Computed values

At the GGA-PBEsol level, a neutral hydrogen interstitial in Ga2Al5P4As3 in P1 (28-atom simulation cell, with respect to the elemental phases) shows a defect formation energy of 1.7 eV.